DFT results

formula, symmetry, system, theory, remark, result
CaScGaC2, P-4m2, -, DFT-LDA, -, atomic volume 15.8 Å3/atom
RuVO4, Cmmm, -, DFT (PBEsol), -, electronic density of states near the Fermi level (within about 0.2 eV) 0.577 states/eV per atom
In₂SeS, R3m, -, PBE+D3, -, atomic volume 28.3 Å3/atom
K₂MnPI, Ima2, "+3% equibiaxial strain in (100), other strain components zero", DFT (PBE), not the ground state; doubtful: the gap is so narrow that the bands may be inverted, conduction-band effective mass 0.90 mₑ
Ge₃C, P3̄m1, -, PET-MAD-S 1.6 (machine-learned potential), -, lowest optical-branch frequency at the BZ center (negative for an imaginary mode) -251.6 cm⁻¹
Ge₅C, P3m1, -, MS2, -, electronic density of states near the Fermi level (within about 0.2 eV) 0.073 states/eV per atom
Ta₇Fe₆, R3̄m, +1.6% biaxial strain parallel to (0001), DFT (PBEsol), -, "electronic density of states near the Fermi level (within about 0.4 eV) 1.126 states/eV per atom; spin polarization near EF -14.32 %; highest spin magnetic moment among all atomic sites 1.082 Bohr magnetons; strain energy Es 8.805 meV/atom; average in-plane normal stress (+ tensile, − compressive) 5.837 GPa"
Sr₂ZrHfO₆, P4/mmm, at p = 16 GPa, PET-OMat-S (machine-learned potential), -, atomic volume 13.2 Å3/atom
Mo₂SSe₃, P3̄m1, -0.75% biaxial strain parallel to (0001), DFT-LDA, -, conduction-band effective mass 0.54 mₑ
Pt2Pd2SiGe3, Pm, -, r2SCAN meta-GGA, -, electronic density of states near the Fermi level (within about 0.2 eV) 0.262 states/eV per atom
K₃Cd₂Cl₇, I4/mmm, -0.75% biaxial strain parallel to (100), DFT (PBE), -, conduction-band effective mass 0.44 mₑ
CSi₂N₄, P2₁/m, -, DFT (PBEsol), -, "lowest optical-branch frequency at the BZ center (negative for an imaginary mode) -64.06 cm⁻¹; orientationally averaged electronic relative permittivity εr,∞ 4.823; n_avg (long-wavelength limit, mean over directions) 2.196"
BiSbSTe2, -, "sheet, +4.5% biaxial strain in its plane", r2SCAN meta-GGA, doubtful, ionization potential 5.62 eV
ScInN₂, P3m1, -, optB88-vdW, -, calculated minimum direct energy gap 1.519 eV
InGa3N4, P3m1, on the lattice of InAl3N4, RPBE, -, directionally averaged hole effective mass (harmonic mean) 0.488 mₑ
Ga3Al2InSb6, Cm, +1.6% uniaxial strain along [100], PBEsol+D3, -, electronic density of states near the Fermi level (within about 0.4 eV) 0.409 states/eV per atom